DFT results

When a sheet of TeSe2 is calculated with r2SCAN, the electron affinity χ is 5.12 eV.
We ran r2SCAN on a (010)-oriented monoclinic Ag2Cu2O6Te surface [C2/m] (d_slab = 13.2 Å) (remark: not the ground state) and found that its electron affinity χ is 5.00 eV.
We ran LDA on a (110)-oriented tetragonal BeCdO2 surface [I-42d] (d_slab = 9.8 Å) and found that its electron affinity χ is 4.55 eV.
When a (010)-oriented orthorhombic GeO8Sn3 surface [Immm] (d_slab = 9.9 Å) is calculated with HSE06, the electron affinity χ is 6.29 eV.